Computed values

| Compound | Symmetry | Case | Theory | Remark | Result |
|---|---|---|---|---|---|
| TaFe2 | Fd-3m | - | PBEsol | - | lowest optical phonon frequency at Γ (imaginary shown as negative) 134.0 1/cm |
| TiRhP | Pnma | - | LDA | - | electronic density of states near the Fermi level (within about 0.4 eV) 0.406 states/eV per atom |
| V5CdC2 | Immm | - | r²SCAN | - | electronic density of states near the Fermi level (within about 0.2 eV) 0.513 states/eV per atom |
| α′-Ag3In | Pm-3m | - | r²SCAN | - | electronic density of states near the Fermi level (within about 0.2 eV) 0.285 states/eV per atom; avg. Fermi velocity vF 13.07 10⁵ m/s |
| Cd3Be2Se4Te | R3m | uniaxial strain ∥ [0001]: +1% | PET-OMat-S (machine-learned potential) | - | average volume per atom 25.9 Å3/atom |
| MnS6F2 | C2/m | under biaxial strain of -3.6% in the (010) plane | HSE06 | doubtful: the k-points may have missed a band edge, or a crossing of bands | computed VBM–CBM gap 2.22 eV |
| RbCuMnTe2 | I-4m2 | uniaxial strain ∥ [001]: +1.2% | MACE-MPA-0 (machine-learned potential) | - | E(ε) − E(0) 0.351 meV/atom; tension-positive uniaxial stress 0.319 GPa |
| Fr2NiH4 | I4/mmm | - | HSE06 | - | computed minimum vertical band gap 2.664 eV; GH 5.14 GPa; polycrystalline Young's modulus (Hill) 13.52 GPa; elastic stiffness c11 16.46 GPa; elastic stiffness c12 9.34 GPa; elastic stiffness c13 8.30 GPa |
| Fe6PtPd | Fm-3m | - | PET-OMat-S (machine-learned potential) | - | formation energy -0.01 eV atom⁻¹ |
| Yb3InC | Pm-3m | -1.5% uniaxial strain along [111], other dimensions held | GAM | - | electronic density of states near the Fermi level (within about 0.2 eV) 1.464 states/eV per atom; E(ε) − E(0) 1.546 meV/atom; tension-positive uniaxial stress -0.958 GPa |
| WMo2O8 | P-3m1 | - | r2SCAN+rVV10 | - | lattice parameter a 5.654 angstrom; c 5.983 angstrom; density 5.050 g/cm3; average nearest-neighbor distance ⟨dNN⟩ 1.790 angstrom |
| MgCdHg2Se4 | P3m1 | P3m1 order with 30% unlike pairs | SCAN | doubtful: it includes the strain energy of another functional's geometry | ΔE relative to the P3m1 ordered structure (20% unlike pairs) 2.065 meV/atom |
| Pt3Se4Te2 | Cm | under an applied pressure of 4.5 GPa | vdW-DF2 | - | electronic density of states near the Fermi level (within about 0.2 eV) 0.329 states/eV per atom |
| Sr3MoO6 | P2_1/c | under an applied pressure of 2 GPa | vdW-DF-cx | - | computed VBM–CBM gap 2.28 eV |
| La2Pd3Au4 | Fmmm | - | PBEsol | - | average volume per atom 19.3 Å3/atom |
| TiTaNiAl5 | P4/mmm | - | WC | - | net magnetization 0.12 μB per atom |